DFT results

Formula  Symmetry  Case  Theory  Remark  a-axis length [Å]  Average bond length at the dopant site (4 nearest neighbors) [Å]  ΔV/V (per-atom volumes) [%]
MnAuSb  F-43m  Fe substituting for Mn, 1 in 8  GGA-PBEsol  not the ground state  6.330  2.759  -0.486